r²SCAN+rVV10 predicts that a monoclinic BiO2(100)/hexagonal ZnO(11-20) junction has a work per unit area to separate the interface into two free surfaces of 1.00 J/m^2, a minimum atom–atom distance between film and substrate of 2.06 angstrom and an interface dipole of -1.52 eV.